DFT results

Q: What does r2SCAN with HSE06 band edges give for a Li(Cd) center in Mg2CdZnO4 [I-42m] (optimal growth conditions for forming the defect) (remark: further charges may be stable)?
A: The formation energy with Fermi level at valence band top (charge +1) is 2.21 eV, the formation energy with Fermi level at valence band top (charge 0) is 1.39 eV and the formation energy with Fermi level at valence band top (charge -1) is 2.56 eV.

Q: What does HSE06 hybrid DFT give for a Na(K) center in K2MgH4 [I4/mmm]?
A: The transition level above valence band (+2/0) is 1.20 eV, the transition level below conduction band (+2/0) is 3.32 eV, the transition level above valence band (0/-1) is 4.47 eV and the transition level below conduction band (0/-1) is 0.04 eV.

Q: What does r2SCAN with HSE06 band edges give for a V(O) center in clinocervantite (antimony dioxide) (on the 8f position with (x, y, z) = (0.19, 0.45, 0.68))?
A: The unpaired electrons (charge +2) is 0.00, the unpaired electrons (charge 0) is 0.00, the unpaired electrons (charge -1) is 1 and the unpaired electrons (charge -2) is 0.00.

Task: estimate the r2SCAN with HSE06 band edges result for Mo on As's site in Ba3(AsO4)2 [R-3m].
Answer: unpaired electrons (charge +1) 0.00, unpaired electrons (charge 0) 1 and unpaired electrons (charge -1) 0.00

Task: estimate the r2SCAN meta-GGA result for the (10-11) Y2Mg17 surface [R-3m] (terminated by half a layer of Mg, with 2 Mg, Y, 2 Mg, Mg and Mg beneath).
Answer: surface energy 0.8 J/m2

Task: estimate the HSE06 hybrid DFT result for the (001) face of SrY2O4 (strontium yttrate) [Cmcm] (SrO-terminated, with O beneath, from the bulk band edges).
Answer: ionization energy 5.5 eV

Q: What does r2SCAN meta-GGA give for a neutral V(Zn) center in α-zinc metaphosphate (Zn-rich limit)?
A: The defect formation energy is 8.3 eV.

Task: estimate the r2SCAN meta-GGA result for the (310) Cd2BeO3 surface [Cmc21] (O-terminated, with Cd beneath, from the bulk band edges).
Answer: electron affinity 4.4 eV

Q: What does r2SCAN meta-GGA give for the (100) surface of Heusler Rh2CuSn [Fm-3m] (ending in 2 Rh over CuSn and, on the other side, ending in CuSn over 2 Rh)?
A: The mean surface energy is 2.26 J/m² and the mean tensile surface stress averaged over directions is 1.3 N/m.

Task: estimate the r2SCAN meta-GGA result for the (010) surface of SrMg2Ir [Cmcm] (ending in Sr over 2 Mg).
Answer: surface energy 0.6 J/m2

Q: What does r2SCAN+U give for the (01-12) surface of Sr3Mn2O8 [R-3m] (ending in O over Sr, O and Mn)?
A: The calculated gap at face is 1.84 eV.

Q: What does r2SCAN meta-GGA give for the (100) MnFeSi2 surface [P21] (Mn-terminated, with Si beneath)?
A: The outer atoms move out from slab middle (Mn) is 0.03 Å.

Q: What does r2SCAN with HSE06 band edges give for a K(Ba) center in BaSi2O5 (barium disilicate) [Pnma] (remark: further charges may be stable)?
A: The unpaired electrons (charge 0) is 1 and the unpaired electrons (charge -1) is 0.00.

Q: What does r2SCAN meta-GGA give for a random mixed crystal of Zr0.875Ru0.125O2 [P21/c]?
A: The volume is 12 Å³/atom.

Q: What does r2SCAN meta-GGA give for Mg(Ga)–Mg(Ga) in wurtzite gallium mononitride?
A: The lowest energy found relative to the nearest pair (charge -2, 4.5 Å apart) is -0.21 eV.

Task: estimate the r2SCAN+rVV10 with HSE06 band edges result for an As(Ge) center in β-germanium(IV) selenide [P21/c] (Wyckoff site 4e at 0.16, 0.5, 0.3, growth conditions giving the lowest defect formation energy).
Answer: formation energy with Fermi level in mid gap 0.81 eV